Calculated properties

Task: estimate the HSE06 result for TaCo$_{2}$B$_{4}$ in Immm.
Answer: calculated band gap 0.00 eV

Q: What does r²SCAN give for Mg2Hg3O5 in I4/mmm?
A: The volume is 12.9 Å³/atom.

Task: estimate the r²SCAN result for MgTi2O4 in Cmcm.
Answer: formation energy -3.07 eV/atom

Task: estimate the PBEsol result for Ti$_{8}$Zn$_{3}$Pt in C2/m.
Answer: bulk modulus 136 GPa

Task: estimate the MS-PBEl result for NbRu$_{2}$Pt in P4/mmm (shear strain of +1.12% between the [100] and [001] directions).
Answer: density of states within about 0.2 eV of the Fermi level 0.679 states/eV per atom, mean Fermi velocity 4.838 10⁵ m/s, energy relative to the unstrained cell 1.331 meV/atom and shear stress 2.616 GPa

Task: estimate the HSE06 result for ordered Cs$_{0.5}$Rb$_{0.5}$LiSe in P4mm (remark: without LO-TO splitting).
Answer: highest zone-center phonon frequency 353 cm-1

Q: What does PET-MAD-S 1.6 (machine-learned potential) give for NbVC in Cmmm (remark: without LO-TO splitting)?
A: The highest zone-center phonon frequency is 713 cm-1.

Q: What does PBEsol give for PbHfO$_{3}$ (lead hafnate) in R3c?
A: The elastic constant C44 is 61.80 GPa, the Poisson's ratio (Hill average) is 0.280, the longitudinal speed of sound in a polycrystal is 4.535 km/s, the transverse speed of sound in a polycrystal is 2.507 km/s and the elastic Debye temperature is 346.3 K.

Task: estimate the PBEsol result for LiGeP in P3m1.
Answer: elastic Debye temperature 348.7 K

Q: What does r²SCAN give for Cu3Au-type VIr$_{3}$ (P = 9 GPa)?
A: The calculated band gap is 0.00 eV.

Task: estimate the r²SCAN result for FeB (iron monoboride) in Pnma (constrained to the VB lattice).
Answer: lowest optical phonon at the zone centre (negative if imaginary) 149.9 cm⁻¹

Q: What does LDA give for Rb2BiIO6 in Fm-3m?
A: The mean electron effective mass is 0.24 m_e.

Q: What does SCAN give for ordered GaAs$_{0.25}$P$_{0.5}$Sb$_{0.25}$ in I$\bar{4}$ (remark: doubtful: it includes the strain energy of another functional's geometry)?
A: The formation energy is -0.33 eV/atom.

Task: estimate the DSH result for CaZrF$_{6}$ (calcium hexafluorozirconate) in C2/m.
Answer: calculated smallest direct gap 14.05 eV

Q: What does PET-OMat-S+D3(BJ) (machine-learned potential) give for MgVI3Br in C2/m?
A: The volume is 30.7 Å³/atom.

Task: estimate the PET-MAD-S 1.6 (machine-learned potential) result for GaAl4BP6 in Cm.
Answer: elastic Debye temperature 556.9 K